At the HSE level, Pd8TeS (P-4) shows an average DOS within approximately ±0.4 eV of the Fermi level of 0.357 states/eV per atom and a highest phonon frequency at q = 0 for the cell used in the calculation of 265.9 cm-1.
At the GGA-PBEsol level, monoclinic InGaS₂ (C2/c) shows a volume per atom of 23.3 Å^3/atom.
At the GFN1-xTB (tight binding) level, orthorhombic B₄PAs₂Sb (Pmm2) shows an isotropic aggregate VP of 7.548 km s⁻¹, a polycrystalline shear wave velocity of 4.650 km s⁻¹ and a ΘD (elastic) of 640.3 K.
According to HSE, Sr3PCl3 (Pm-3m) (on the lattice of Ca3PCl3) has a calculated band gap of 1.92 eV.
According to r2SCAN+SOC, monoclinic Sr₂SnSiGe (Pm) has an average DOS within approximately ±0.2 eV of the Fermi level of 0.298 states/eV per atom.
According to HSE06+D3(BJ), monoclinic InAl₂Se₃ (C2/m) has a highest phonon frequency at q = 0 for the cell used in the calculation of 455.0 cm-1.
At the HLE17 level, tetragonal CaIn₂Se₄ (I422) shows a conduction-band effective mass of 0.27 m0.
According to r2SCAN+D3(BJ), monoclinic AgSb₃S₆ (C2/m) (remark: doubtful: it includes the strain energy of another functional's geometry) has a heat of formation of -0.27 eV atom⁻¹.
According to HSE, orthorhombic Ta₃NbMn₂ (Fmm2) (remark: doubtful: it relaxed to a cell whose proportions differ from the given one's by over 8%) has a calculated band gap of 0.00 eV.
At the GGA-PBEsol level, Sc2PdCu (P4/mmm) shows a volume per atom of 17.0 Å^3/atom.
According to HSE, hexagonal CaRu₃B₂ (P6/mmm) (same cell size and shape as CaCo₃B₂) has an average DOS within approximately ±0.2 eV of the Fermi level of 0.528 states/eV per atom.
At the GGA-PBEsol level, MoRh2 (P63/mmc) shows a lowest zone-center optical phonon frequency (negative if imaginary) of 97.76 cm-1.